Computed values

Formula; Case; Method; Remark; Mean in-plane Young's modulus of the sheet [N/m]
ordered AlTe0.5Se0.5; sheet; PET-MAD-S 1.6 (machine-learned potential); -; 63.49
ordered In0.5Ga0.5S; sheet; PBEsol+D3(BJ); -; 67.48
Bi2Se2Te; sheet; PBEsol; -; 55.28
ordered GeS0.5Se0.5; sheet; SevenNet-0 (machine-learned potential); doubtful: it relaxed to a cell whose proportions differ from the given one's by over 8%; 8.94
MoSTe; sheet; PET-OMat-S (machine-learned potential); -; 93.48
molybdenum ditelluride (MoTe2); sheet; PET-OMAD-S (machine-learned potential); -; 88.79
GeSb2STe3; sheet; LDA; -; 89.49
W2S3Se; sheet; PET-MAD-S 1.6 (machine-learned potential); -; 133.2
GeSe; sheet; SevenNet-l3i5 (machine-learned potential); -; 20.75
InCl; sheet; LDA; -; 10.90
AlS; sheet; PET-OMat-S (machine-learned potential); -; 35.49
Sb; sheet; PET-OMAD-S (machine-learned potential); -; 35.45
ordered In0.5Ga0.5Se; sheet; r2SCAN; -; 63.54
ScAsSe2Te; sheet; PBE; -; 74.86
MoSe2; sheet; r2SCAN; -; 110.7
ordered SnS0.5Se0.5; sheet; PET-MAD-S 1.6 (machine-learned potential); doubtful: it relaxed to a cell whose proportions differ from the given one's by over 8%; 20.22